Simulation summary

Crystal  Symmetry  Case  Theory  Remark  Result
cubic Ir  Fm-3m  randomly distributed substitutional Zn on Ir sites, 12.0 for every 100 atomic sites of the perfect crystal  LDA on PBEsol geometries  -  density of states at the Fermi level 0.88 states/(eV atom)
structurally amorphous Mo48N12O40  -  melt-and-quench method  r2SCAN on PBEsol geometries  a learned potential made the glass  density of states at the Fermi level 0.40 states/(eV atom)
tetragonal Al3V  I4/mmm  site-exchange disorder, D0₂₂, long-range order parameter S = 0.00 (S = 1 fully ordered, S = 0 random), ferromagnetic starting moments  LDA on PBEsol geometries  a cell changed shape, which a film might not allow  density of states at the Fermi level 0.62 states/(eV atom); energy above the perfect crystal 0.197 eV/atom
cubic CoSi2  Fm-3m  randomly distributed substitutional Pt on Co sites, Co-site fraction 36%, overall site fraction 12.1/100  DFT-PBEsol  -  density of states at the Fermi level 0.27 states/(eV atom)
cubic Ta  Im-3m  randomly distributed substitutional In on Ta sites, 3.0 for every 100 atomic sites of the perfect crystal  DFT-PBEsol  -  density of states at the Fermi level 1.1 states/(eV atom)
cubic Mo  Im-3m  randomly distributed substitutional Sb on Mo sites, 12.0 for every 100 atomic sites of the perfect crystal  r2SCAN on PBEsol geometries  -  density of states at the Fermi level 0.53 states/(eV atom)
cubic CoSi  P2_13  freestanding 1.77 nm thick membrane with (111) surface orientation, made, 28 atomic planes, top and bottom surfaces differ, upper one terminated by Co and cut 0.71 Å above the nearest underlying Si plane  DFT (r2SCAN)  magnetic here, unlike the bulk, perhaps spuriously; functionals differ widely on its moments  density of states at the Fermi level 0.159 states/(eV atom)
amorphous Ru48W12C40  -  melt-quenched  LDA on PBEsol geometries  some light atoms bonded to each other; a learned potential made the glass  density of states at the Fermi level 0.58 states/(eV atom)